At the r²SCAN level, Hf2In2N (R-3m, rhombohedral) (external pressure of 4 GPa) shows a DOS within ~0.2 eV of EF of 0.352 states/eV per atom.
According to HSE06, LiPt2Zn3Zr3 (P-62m, hexagonal) (using the Zr3Pt2PdZn3 cell parameters) has a DOS within ~0.2 eV of EF of 0.431 states/eV per atom.
According to HSE06, InLa (Cmcm, orthorhombic) has a DOS within ~0.2 eV of EF of 0.712 states/eV per atom and a Fermi velocity averaged over the Fermi surface of 2.474 10⁵ m/s.
At the LDA level, corundum-type V2O3 (R-3c) (-3.6% biaxial strain in the (10-10) plane) shows a DOS within ~0.2 eV of EF of 0.770 states/eV per atom, a spin polarization near the Fermi level of 53.76 % and a largest atomic spin magnetic moment of 1.268 Bohr magnetons. Experiment gives unstrained V2O3 (R-3c) an ordered moment of 1.2 μB (for V).